Calculated properties

At the RPBE//rev-vdW-DF2 level, surface step Hf(N(CH3)2)4(NH3)* → Hf(N(CH3)2)4* + NH3*, HfN(100), Hf/N termination shows a reaction barrier measured from the adsorbed reactant of 0.20 eV.